Simulation summary

* Sc2ZrNi9 [P63/mmc]: DFT-r2SCAN states at the Fermi level per eV per atom of its element (Sc 3d) 0.41, states at the Fermi level per eV per atom of its element (Zr 4d) 0.75, states at the Fermi level per eV per atom of its element (Ni 3d) 0.78
* Rh2SnBi [P21/c]: DFT-r2SCAN states at the Fermi level per eV per atom of its element (Rh 4d) 0.23, states at the Fermi level per eV per atom of its element (Sn 5s) 0.025, states at the Fermi level per eV per atom of its element (Sn 5p) 0.16, states at the Fermi level per eV per atom of its element (Bi 6s) 0.031, states at the Fermi level per eV per atom of its element (Bi 6p) 0.17